Simulation summary

| crystal | space group | functional | result |
|---|---|---|---|
| LaVO2(IO3)4·H2O | P21, No. 4 | r2SCAN+SOC | valence-band spin splitting 4 meV; spin splitting ΔCB 4 meV |
| Ba2MgIn7 | P-4m2 | DFT-r2SCAN | 5d-projected local density of states at the Fermi level per eV per barium atom 0.28; 5s-projected local density of states at the Fermi level per eV per indium atom 0.046; 5p-projected local density of states at the Fermi level per eV per indium atom 0.23 |